Compound, Space group, System, Theory, Local magnetic moment on W [μB]
Ru, "P6_3/mmc, hexagonal", "foreign W atom on the (0001) crystal face, unreconstructed, with the B step (close-packed, with a triangular microfacet), on the vicinal (01-19) surface with terraces 10.5 Å wide on average, between A and B steps in turn, one W per 8.1 Å of step, with W in place of a step-edge Ru atom", r2SCAN+rVV10 on rescaled PBEsol geometries, 0.0
Rh, "Fm-3m, cubic", "foreign W atom on the (111) crystal face, unreconstructed, with the B step (close-packed, with a triangular microfacet), on the vicinal (332) surface with terraces 12.3 Å wide, one W per 8.0 Å of step, with W as an adatom on the terrace, in an fcc hollow", DFT-PBEsol, 0.0
Au, "Fm-3m, cubic", substitutional W, optB86b-vdW on r2SCAN geometries, 0